According to DFT (r2SCAN), Bi2InS4Cl (space group C2/m) has a maximum eigenvalue of the hole effective-mass tensor of 4.23 m₀, a VB1–VB2 splitting at the VBM of 0.06 eV, a closest approach in energy of the next band to the lowest conduction band in the vicinity of the CBM of 0.82 eV, a minimum energy spacing between the highest and second-highest valence bands near the band edge of 0.03 eV and a r2SCAN limited electron DOS effective mass of 0.46 m₀.